Computed values

Formula; Case; Functional; Remark; ΔE per O → 2 Cl exchange vs. the bare slab (HCl in, H2O out, negative if favorable) [eV]
substrate-free ZrO2 film 8 cation layers thick, cut parallel to the (100) plane of the tetragonal P42/nmc crystal; indexed on a 3.6 × 3.6 × 5.2 Å cell, with 1 × (O replaced by 2 Cl) on each face per 37 Å² cell; r2SCAN on r2SCAN+rVV10 geometries; "not checked against measurements; rough, as the bare film leaves this phase"; -1.845